Q: What does HSE12 give for the (100) face of W<sub>2</sub>Mo<sub>8</sub>Cr (space group #12) (7.6 Å film)?
A: The calculated electronic band gap is 0.0 eV.

Task: estimate the HSE06 result for Co<sub>Si</sub> in ZrNi<sub>2</sub>Si<sub>2</sub> (space group #139) (1 in 10).
Answer: electronic DOS in a window of about ±0.4 eV centered on the Fermi energy 0.436 states/eV per atom

Q: What does r²SCAN+D3(BJ) give for the (001) face of Y<sub>2</sub>Au (space group #62) (13.3 Å film)?
A: The electronic DOS in a window of about ±0.2 eV centered on the Fermi energy is 0.943 states/eV per atom.

Task: estimate the revTPSS result for S<sub>Br</sub> in LiBrF<sub>4</sub> (space group #82) (25% S).
Answer: total spin moment per cell 1 Bohr magnetons and highest spin magnetic moment among all atomic sites 0.416 Bohr magnetons

Q: What does MS-B86bl give for Rb<sub>2</sub>TcBr<sub>2</sub>I<sub>4</sub> (space group #12) (remark: doubtful: it includes the strain energy of another functional's geometry)?
A: The ΔE<sub>f</sub> is -0.7 eV atom⁻¹.

Q: What does r²SCAN give for Au<sub>Cu</sub> in Ni<sub>2</sub>CuAl<sub>3</sub> (space group #123) (1 in 4)?
A: The cell length a is 2.897 angstrom, the cell length c is 8.850 angstrom, the average distance from the impurity site to the 14 nearest atoms is 2.767 angstrom and the change in cell volume per atom is 2.352 %.

Task: estimate the r²SCAN-L result for Ge<sub>Si</sub> in Ta<sub>2</sub>MoSi<sub>2</sub> (space group #127) (1 in 12) (remark: doubtful: it includes the strain energy of another functional's geometry).
Answer: substitution energy 0.8 eV

Q: What does HSE06 give for Sn substituting for P (next to 1 B) in Ga2B3P5 (space group Imm2) (1 in 15)?
A: The substitution energy is 2.8 eV.

Task: estimate the mBEEF result for the (010) surface of InGaAl3Sb5 (space group Imm2) (8.8 Å film).
Answer: CBM depth below vacuum 4.1 eV

Q: What does r²SCAN give for Pb<sub>Al</sub> (next to 8 Al and 6 Mo) in Mo<sub>4</sub>Al<sub>3</sub> (space group #139) (1 in 15)?
A: The cell length a is 3.249 angstrom, the cell length c is 20.61 angstrom, the average distance from the impurity site to the 14 nearest atoms is 2.987 angstrom and the change in cell volume per atom is 1.607 %.

Q: What does r²SCAN+D3(BJ)-ATM give for neutral V<sub>Rh</sub> in SrRhGa<sub>3</sub> (space group #107) (25-atom cell, from the pure elements)?
A: The formation energy is 1.8 eV.

Q: What does r²SCAN give for the (110) surface of Fr4HfTe4 (space group I-42m) (21.9 Å film)?
A: The CBM depth below vacuum is 1.6 eV.

Task: estimate the r²SCAN result for neutral V<sub>In</sub> (site 4 of 6) in PdNi<sub>3</sub>In<sub>6</sub> (space group #156) (30-atom cell).
Answer: electronic DOS in a window of about ±0.4 eV centered on the Fermi energy 0.382 states/eV per atom

Task: estimate the r²SCAN+rVV10 result for Mg<sub>3</sub>Y<sub>2</sub>Cu<sub>2</sub> (space group #65).
Answer: ΔE<sub>f</sub> -0.2 eV atom⁻¹

Q: What does HSE06 give for InGa<sub>3</sub>Al<sub>2</sub>N<sub>6</sub> (space group #5)?
A: The calculated electronic band gap is 3.1 eV.

Q: What does HSE06 give for the (110) face of PtGe<sub>2</sub> (space group #58) (4.2 Å film)?
A: The electron work function is 5.1 eV.

Task: estimate the HISS result for the (110) face of Hf<sub>2</sub>PdCu (space group #123) (4.6 Å film).
Answer: calculated electronic band gap 0.0 eV

Task: estimate the r²SCAN result for Se substituting for As (site 1 of 2) in Mg2Ge2PAs3 (space group C2) (1 in 12).
Answer: cell length a 12.43 angstrom, lattice parameter b 5.880 angstrom, cell length c 5.916 angstrom, average distance from the impurity site to the 4 nearest atoms 2.613 angstrom and change in cell volume per atom 0.678 %

Q: What does HSE06 give for Ge<sub>Al</sub> in purple plague (AuAl<sub>2</sub>) (space group #225) (1 in 16) (remark: doubtful: it includes the strain energy of another functional's geometry)?
A: The substitution energy is 0.9 eV.

Task: estimate the PBEsol result for the (11-20) surface of LaYAsSb (space group R3m) (10.8 Å film).
Answer: surface energy 1.2 J/m2

Q: What does PBEsol give for the (001) face of ZnO (space group #62) (10.4 Å film)?
A: The surface energy is 0.6 J/m2.

Q: What does r²SCAN give for the (11-20) face of BaLaTe<sub>2</sub> (space group #166) (4.6 Å film)?
A: The average nearest-neighbour interatomic distance is 3.166 angstrom, the slab thickness between the outermost nuclei is 2.642 angstrom and the minimum interatomic distance is 3.101 angstrom.

Q: What does optPBE-vdW give for SrZnO<sub>2</sub> (space group #33)?
A: The CBM effective mass is 0.35 m_e.

Q: What does optB88-vdW give for HfSnS<sub>3</sub>Te (space group #156) (remark: doubtful)?
A: The electronic DOS in a window of about ±0.4 eV centered on the Fermi energy is 0.280 states/eV per atom.